DFT results

r²SCAN run on UCr₆P₄ (space group P6̄m2) finished: average atomic basin volume of uranium from Bader analysis = 19.0 Å³, average atomic basin volume of chromium from Bader analysis = 10.8 Å³, average atomic basin volume of phosphorus from Bader analysis = 17.4 Å³
r²SCAN run on Au₃GaSn (space group C2/m) finished: average atomic basin volume of gold from Bader analysis = 22.5 Å³, average atomic basin volume of gallium from Bader analysis = 13.5 Å³, average atomic basin volume of tin from Bader analysis = 19.8 Å³
r²SCAN run on BaMg₂IrAl (space group P4/mmm) finished: average atomic basin volume of barium from Bader analysis = 30.8 Å³, average atomic basin volume of magnesium from Bader analysis = 9.8 Å³, average atomic basin volume of iridium from Bader analysis = 60.3 Å³, average atomic basin volume of aluminum from Bader analysis = 15.6 Å³
r²SCAN run on Fe₃Al₂Si (space group P6₃/mmc) finished: average atomic basin volume of iron from Bader analysis = 14.2 Å³, average atomic basin volume of aluminum from Bader analysis = 8.5 Å³, average atomic basin volume of silicon from Bader analysis = 15.3 Å³
r²SCAN run on Rb₂NaLi₂ReO₆ (space group C2/m) finished: average atomic basin volume of rubidium from Bader analysis = 25.4 Å³, average atomic basin volume of sodium from Bader analysis = 8.6 Å³, average atomic basin volume of lithium from Bader analysis = 3.4 Å³, average atomic basin volume of rhenium from Bader analysis = 8.7 Å³, average atomic basin volume of oxygen from Bader analysis = 16.8 Å³
r²SCAN run on Na₄Pu₃SbS₈ (space group R3̄m) finished: average atomic basin volume of sodium from Bader analysis = 9.5 Å³, average atomic basin volume of plutonium from Bader analysis = 20.5 Å³, average atomic basin volume of antimony from Bader analysis = 20.4 Å³, average atomic basin volume of sulfur from Bader analysis = 32.2 Å³
r2SCAN+rVV10 run on C2H5ClCuO4 (space group P21/c) finished: average atomic basin volume of copper from Bader analysis = 10.5 Å³, average atomic basin volume of hydrogen from Bader analysis = 3.3 Å³, average atomic basin volume of carbon from Bader analysis = 6.1 Å³, average atomic basin volume of oxygen from Bader analysis = 15.2 Å³, average atomic basin volume of chlorine from Bader analysis = 28.9 Å³
r²SCAN run on K₂TlGa₃F₁₂ (space group R3̄m) finished: average atomic basin volume of potassium from Bader analysis = 23.0 Å³, average atomic basin volume of thallium from Bader analysis = 25.6 Å³, average atomic basin volume of gallium from Bader analysis = 6.5 Å³, average atomic basin volume of fluorine from Bader analysis = 15.2 Å³